Simulation summary

[r²SCAN] θ-Al2Cu (I4/mcm), Nb substituting for Cu, 12.5% Nb: mean density of states in a window of roughly ±0.4 eV centred on EF = 0.363 states/eV per atom